Simulation summary

formula, symmetry, method, remark, "energy of mixing ΔE_mix (reference states: InSbS2Se and InSbTe2Se, both in space group P21/m) [meV/atom]"
InSbTeSSe, Pm, rSCAN, doubtful: it includes the strain energy of another functional's geometry, 58.01
ordered InSbTe1.5S0.5Se, Pm, rSCAN, doubtful: it includes the strain energy of another functional's geometry, 27.00